DFT results

| Compound | Symmetry | System | Functional | Remark | Result |
|---|---|---|---|---|---|
| Zr₄TiV₃As₄ | C2/m, monoclinic | - | r²SCAN | - | mean density of states in a window of roughly ±0.4 eV centred on EF 0.498 states/eV per atom; ω_max(Γ) of the simulation cell 327.8 cm⁻¹; energy relative to the composition-weighted average of ZrTiAs and ZrVAs in their I4/mmm forms -7.287 meV per atom |
| CrO₂ | Pa3̄, cubic | - | HSE06 | - | mean density of states in a window of roughly ±0.4 eV centred on EF 0.027 states/eV per atom; near-EF spin polarization 100 %; maximum spin magnetic moment on a single atom 2.504 Bohr magnetons |
| CuMoO₄-III | - | -3% biaxial strain in the (010) plane | GGA-PBEsol | not the ground state; doubtful: two programs disagree under PBEsol | mean density of states in a window of roughly ±0.4 eV centred on EF 0.350 states/eV per atom; maximum spin magnetic moment on a single atom 0.000 Bohr magnetons; energy relative to the unstrained structure 11.41 meV per atom; mean in-plane stress σ∥ (positive = tensile) -5.817 GPa |
| ScZrRuCu | Imm2, orthorhombic | - | rev-vdW-DF2 | - | mean density of states in a window of roughly ±0.4 eV centred on EF 0.688 states/eV per atom |
| Co4Hf3Ga | Im-3m | - | HSE06 | - | mean density of states in a window of roughly ±0.4 eV centred on EF 0.353 states/eV per atom; near-EF spin polarization 55.42 %; maximum spin magnetic moment on a single atom 1.472 Bohr magnetons; energy relative to the composition-weighted average of CoGa and CoHf in their Pm3̄m forms 11.23 meV per atom |
| ordered Hf₁.₅Zr₀.₅ZnIn | I4mm, tetragonal | - | HISS | - | mean density of states in a window of roughly ±0.4 eV centred on EF 0.597 states/eV per atom; energy relative to the composition-weighted average of Zr₂ZnIn and Hf₂ZnIn in their P4/mmm forms -4.753 meV per atom |
| Ba₂Ga₂AlSi | P4̄m2, tetragonal | - | vdW-DF2 | - | mean density of states in a window of roughly ±0.4 eV centred on EF 0.409 states/eV per atom |
| NiRh3Si8 | Pm-3m | - | GGA-PBEsol | - | mean density of states in a window of roughly ±0.4 eV centred on EF 0.249 states/eV per atom; ω_max(Γ) of the simulation cell 398.4 cm⁻¹ |
| ZrTiMo2S8 | Cm | - | rVV10 | - | mean density of states in a window of roughly ±0.4 eV centred on EF 0.622 states/eV per atom; modulus of rigidity (Hill average) 24.95 GPa; Hill-averaged Young's modulus 64.32 GPa; ω_max(Γ) of the simulation cell 371.9 cm⁻¹; energy relative to the composition-weighted average of TiMoS₄ and ZrMoS₄ in their Pm forms 5.584 meV per atom; Poisson's ratio νH in the Hill approximation 0.289 |
| Sn₂Se₃ | C2/m, monoclinic | - | HSE12s | - | mean density of states in a window of roughly ±0.4 eV centred on EF 0.342 states/eV per atom |
| V2Pd8NiRu | C2/m | +0.8% uniaxial strain along [010] | GGA-PBEsol | - | mean density of states in a window of roughly ±0.4 eV centred on EF 1.083 states/eV per atom; energy relative to the unstrained structure 0.574 meV per atom; stress along the uniaxial loading direction (positive for tension) 1.663 GPa |
| Fe2Rh6AlGa3 | I4mm | - | GGA-PBEsol | - | mean density of states in a window of roughly ±0.4 eV centred on EF 0.564 states/eV per atom; near-EF spin polarization -52.61 %; modulus of rigidity (Hill average) 83.97 GPa; Hill-averaged Young's modulus 223.2 GPa; ω_max(Γ) of the simulation cell 323.0 cm⁻¹; maximum spin magnetic moment on a single atom 3.181 Bohr magnetons |
| In₄Co₄BiSb₃ | P4̄3m, cubic | - | revTPSS | - | mean density of states in a window of roughly ±0.4 eV centred on EF 0.761 states/eV per atom |
| TiSn3Se8 | P2/m | +1.2% uniaxial strain along [100] | rVV10 | - | mean density of states in a window of roughly ±0.4 eV centred on EF 0.362 states/eV per atom; energy relative to the unstrained structure 0.876 meV per atom; stress along the uniaxial loading direction (positive for tension) 0.918 GPa |
| Sn₂GeSi₉ | P3m1, trigonal | +2.4% uniaxial strain along [0001] | r2SCAN-L | - | mean density of states in a window of roughly ±0.4 eV centred on EF 0.131 states/eV per atom; energy relative to the unstrained structure 7.020 meV per atom; stress along the uniaxial loading direction (positive for tension) 4.005 GPa |
| ordered MoPtSe₃.₅Te₀.₅ | P3m1, trigonal | on the lattice of Zr2Pt2Se7Te | PBEsol+SOC | - | mean density of states in a window of roughly ±0.4 eV centred on EF 0.679 states/eV per atom; maximum spin magnetic moment on a single atom 0.000 Bohr magnetons |